Calculated properties

Within r2SCAN meta-GGA, Mn$_{3}$SnC (manganese tin carbide) in Pm-3m, #221 is found to have a bulk modulus K of 95 GPa. Within r2SCAN meta-GGA, Rh2VSn in I4/mmm is found to have a bulk modulus K of 192 GPa. NaSbF$_{4}$ in P2$_{1}$/c, #14 was studied in r²SCAN+rVV10, where its bulk modulus K equals 21 GPa. PbCu$_{2}$SiS$_{4}$ in P3$_{2}$21, #154 was studied in r²SCAN+rVV10, where its bulk modulus K equals 68 GPa. Ti$_{6}$C$_{3}$O$_{2}$ in C2/m, #12 was studied in r2SCAN meta-GGA, where its bulk modulus K equals 213 GPa. Ni in Fm-3m was studied in r²SCAN+rVV10, where its bulk modulus K equals 227 GPa. As measured, it has a bulk modulus of 188 GPa (fcc, 0 K). Within r2SCAN meta-GGA, CoGa6Sn2 in P-62m is found to have a bulk modulus K of 67 GPa. intermetallic MnNi$_{6}$Zn in Fm-3m, #225 was studied in r2SCAN meta-GGA, where its bulk modulus K equals 190 GPa.